First-principles data

According to DFT-PBEsol, the band of the antisymmetric Si-N stretch of N bonded to Hf and two Si (one mode per cell) at the reacting site after the step N-H* + Hf(OMe)4 → N-Hf(OMe)3* + MeOH on β-Si3N4(0001) (NH2: 6.0 nm⁻², NH: 6.0 nm⁻²) (slab model with a cell area of 1.5 nm²) (remark: such values missed their lab check in r2SCAN+rVV10; the product may have lower forms) has a harmonic frequency ω of 1066 cm-1.
According to RPBE at r2SCAN's lattice, a nearest-neighbor H_{i}–Al_{Y} pair in cubic Y2O3 in Ia-3 (charge +1, C1 symmetry, local vibrational mode: the 3rd highest of 6, a bend or wag of H across its bond to O) (remark: the structure may be metastable in r2SCAN) has a harmonic frequency ω of 818 cm-1.
At the RPBE at r2SCAN's lattice level, a nearest-neighbor O_{i}–H_{i} pair in corundum (Al2O3) (charge -1, C1 symmetry, local vibrational mode: the 2nd highest of 5, a bend or wag of H across its bond to O) shows a harmonic vibrational frequency (80-site supercell, single k-point) of 1256 cm-1.
At the DFT (r2SCAN) level, a nearest-neighbor H_{i}–Sc_{Si} pair in 4H-SiC in P6_3mc (4H polytype, charge 0, Cs symmetry, local vibrational mode: the 3rd highest of 4, a bend or wag of H across its bond to C) (remark: may lie within the host's longitudinal optical band) shows a harmonic frequency ω of 978 cm-1.
At the rev-vdW-DF2 level, the band of the antisymmetric deformation of CH3 bonded to Si (2 modes per cell) at the reacting site after the step SiH3CH3(g) → SiH2CH3* + H* (at an adatom and the nearest rest atom (bare Si and bare Si)) on clean Si(111)-2×2 with adatoms (1.5 nm² cell) (remark: the product may have lower forms) shows an intensity-weighted centroid of the harmonic frequencies of 1399 cm-1.
According to ωB97X-D3(BJ), gaseous CHBr2 (name: dibromomethyl radical) has a harmonic vibrational frequency of mode 1 of 6 (ascending order) of 188 cm-1, a harmonic vibrational frequency of mode 2 of 6 (ascending order) of 350 cm-1, a harmonic vibrational frequency of mode 3 of 6 (ascending order) of 642 cm-1, a harmonic vibrational frequency of mode 4 of 6 (ascending order) of 827 cm-1, a harmonic vibrational frequency of mode 5 of 6 (ascending order) of 1203 cm-1 and a harmonic vibrational frequency of mode 6 of 6 (ascending order) of 3261 cm-1.
According to DFT-PBEsol, the band of the Si-O stretch of OH bonded to Si (mixed with the bend of OH bonded to Si; motion of the slab's own bonds; 4 modes per cell) at the reacting site before the step O-H* + SiH2I2 → O-SiH2I* + HI on α-cristobalite SiO2(101) with 4.9 single silanols per nm² (1.6 nm² cell) (remark: such values missed their lab check in r2SCAN+rVV10) has an intensity-weighted centroid of the harmonic frequencies of 905 cm-1.
According to rev-vdW-DF2, the band of the bend of OH bonded to two Hf (the highest in wavenumber of 5 such; one mode per cell) at the reacting site after the step O-H* + HfBr4 → O-HfBr3* + HBr on hydroxylated monoclinic HfO2(-111), with 2.3 terminal OH and 2.3 bridging OH per nm² (1.3 nm² cell) (remark: such values missed their lab check in r2SCAN+rVV10; the product may have lower forms) has a harmonic frequency ω of 1080 cm-1.